{"formula": "double perovskite Sr2CaUO6", "case": "n-type conduction", "xc": "r2SCAN with spin–orbit coupling", "remark": "The electrons are so heavy that they may hop rather than move in bands, which the calculation assumes", "absolute Seebeck coefficient S(T = 900 K) at doping level N = 1e+18 cm⁻³ [μV K⁻¹]": -813, "absolute Seebeck coefficient S(T = 900 K) at doping level N = 1e+19 cm⁻³ [μV K⁻¹]": -615, "absolute Seebeck coefficient S(T = 900 K) at doping level N = 1e+20 cm⁻³ [μV K⁻¹]": -416, "absolute Seebeck coefficient S(T = 900 K) at doping level N = 1e+21 cm⁻³ [μV K⁻¹]": -212}
{"formula": "barium lanthanum oxide (BaLa2O4)", "sg": "Pnma", "case": "free holes", "xc": "HSE06 with spin–orbit coupling", "remark": "The holes are so heavy that they may hop rather than move in bands, which the calculation assumes", "absolute Seebeck coefficient S(T = 900 K) at doping level N = 1e+18 cm⁻³ [μV K⁻¹]": 833, "absolute Seebeck coefficient S(T = 900 K) at doping level N = 1e+19 cm⁻³ [μV K⁻¹]": 634, "absolute Seebeck coefficient S(T = 900 K) at doping level N = 1e+20 cm⁻³ [μV K⁻¹]": 436, "absolute Seebeck coefficient S(T = 900 K) at doping level N = 1e+21 cm⁻³ [μV K⁻¹]": 241}
{"formula": "orthorhombic dicalcium germanide", "case": "n-type conduction", "xc": "r2SCAN with spin–orbit coupling", "remark": "The undoped crystal's own electrons and holes change the coefficient by 10 μV/K or more up to 10¹⁸ per cm³ at 600 K and up to 10¹⁹ at 900 K, and the second set's often at heavier doping and lower temperature too. Those values hang on the gap, and on giving electrons and holes the same relaxation time. r2SCAN usually makes a gap too narrow. HSE06 gives these bands a gap of 0.74 eV", "absolute Seebeck coefficient S(T = 900 K) at doping level N = 1e+18 cm⁻³ [μV K⁻¹]": -256, "absolute Seebeck coefficient S(T = 900 K) at doping level N = 1e+19 cm⁻³ [μV K⁻¹]": -381, "absolute Seebeck coefficient S(T = 900 K) at doping level N = 1e+20 cm⁻³ [μV K⁻¹]": -232, "absolute Seebeck coefficient S(T = 900 K) at doping level N = 1e+21 cm⁻³ [μV K⁻¹]": -113}
{"formula": "TlC3H2S", "sg": "P-1", "case": "free holes", "xc": "r2SCAN with spin–orbit coupling", "absolute Seebeck coefficient S(T = 900 K) at doping level N = 1e+18 cm⁻³ [μV K⁻¹]": 743, "absolute Seebeck coefficient S(T = 900 K) at doping level N = 1e+19 cm⁻³ [μV K⁻¹]": 545, "absolute Seebeck coefficient S(T = 900 K) at doping level N = 1e+20 cm⁻³ [μV K⁻¹]": 347, "absolute Seebeck coefficient S(T = 900 K) at doping level N = 1e+21 cm⁻³ [μV K⁻¹]": 147}